Calculated properties

ordered Hf0.5Zr0.5Sb0.5As0.5(11-20) surface (#164), slab thickness = 9.7 Å by rev-vdW-DF2 (remark: doubtful: it includes the strain energy of another functional's geometry) => surface energy 1.63 J/m2
Sc2S (#194) by DFT (PBEsol) => theoretical band gap 0.00 eV
BaMgGa4 (P6/mmm) by SOGGA11 => volume 24.8 Å³/atom
VTe5 (#63), 2D form, 1L by DFT (PBEsol) (remark: doubtful) => spin polarisation near the Fermi level 54.80 %
HfTi2SiO8 (Imm2), (010) surface, 9.7 Å film by DFT (PBEsol) => theoretical band gap 1.21 eV
TiCo4Pt (F-43m), neutral Pt vacancy, 24-atom cell, from the pure elements by SevenNet-0 (machine-learned potential) => formation energy 2.92 eV
MoAlSb, (100) slab, ~9 Å thick, outermost Al replaced by Tl by DFT (r2SCAN) => theoretical band gap 0.00 eV
Sn3Si4Ge7 (#146), carbon atom occupying a germanium lattice site (site 2 of 3), substitution level 1/14 by hybrid DFT (HSE06) => theoretical widest gap near the Fermi level 0.700 eV, theoretical gap between filled and empty levels 0.700 eV
Ag2SnSe2Te (#8) by DFT (PBEsol) => theoretical gap between filled and empty levels 0.000 eV
BeZnS2 (#31) by v2-sregTM (remark: doubtful) => hole mass (harmonic mean over directions) 0.736 m_e
Pd5AuIn6 (P2/m), (001) surface, 7.0 Å film by hybrid DFT (HSE06) => theoretical band gap 0.00 eV
AgSbS2(100) surface (#62), slab thickness = 6.2 Å by DFT (PBEsol) => ionization potential 5.48 eV
TiMoN2 (#194), tungsten atom occupying a molybdenum lattice site, substitution level 1/8 by DFT-LDA (remark: doubtful: it includes the strain energy of another functional's geometry) => substitution energy 0.06 eV
Zr2TiIr2In3(010) surface (#38), slab thickness = 19.3 Å by r²SCAN+SOC => density of states within about 0.2 eV of the Fermi level 0.513 states/eV per atom
Cr2Co (#139), neutral antisite chromium on the cobalt sublattice, supercell of 27 atoms by DFT (PBEsol) => density of states within about 0.4 eV of the Fermi level 1.018 states/eV per atom
Cs2Se3 (Cmc21) by DFT (r2SCAN) => formation energy -1.00 eV/atom
Y2PdCuAl4(010) surface (#38), slab thickness = 4.2 Å by AM05 => theoretical band gap 0.00 eV
GaSF, cadmium atom occupying a gallium lattice site in a sheet, substitution level 1/12 by DFT (PBEsol) => substitution energy 2.96 eV
BaMnRhP2 (I-4m2) by MACE-MPA-0 (machine-learned potential) => lowest optical phonon at the zone centre (negative if imaginary) 79.31 cm⁻¹
CsAlSe2 (#40), silicon atom occupying an aluminum lattice site, substitution level 1/8 by hybrid DFT (HSE06) => theoretical widest gap near the Fermi level 1.774 eV, theoretical gap between filled and empty levels 1.154 eV, net spin moment of the cell 1 μB, largest spin moment on one atom 0.189 μB
Sr2SnS3 (C2/c) by DFT (r2SCAN) (remark: doubtful) => electron effective mass 0.28 m_e
At2Br (C2), sheet, 4 layers by r²SCAN+D3(BJ) => electron affinity 5.10 eV
ordered InTe0.125S0.25Se0.625 (#6) by rVV10 => bulk modulus 27 GPa
AgTlGeF6 (F-43m), V substituting for Ge, 1 in 4 by LAK (remark: doubtful: it includes the strain energy of another functional's geometry) => substitution energy -2.08 eV